crystal & symmetry & case & theory & remark & A$_{iso}$(¹⁸³W) [MHz] \\
\hline
monoclinic HfO2 & P21/c & Sc on Hf's site next to W on Hf's site, charge +2, spin 1/2, about C1 symmetry, nucleus: W with 7 O at 1.85 to 2.25 Å, part of the defect, 3.66 Å from the atom with the most spin & DD-PBE0 on HSE06 geometries & transition-metal guests' couplings missed their lab check; the PAW potential made test molecules' isotropic parts too large; the isotropic part lacks core polarization & -1.01 \\